DFT (r2SCAN) gives Cu3SeS2 (space group Imm2) a net magnetic moment μ of 0.0 μB/atom.
DFT (r2SCAN) gives Ag2AuSn5P6 (space group Cm) a net magnetic moment μ of 0.0 μB/atom.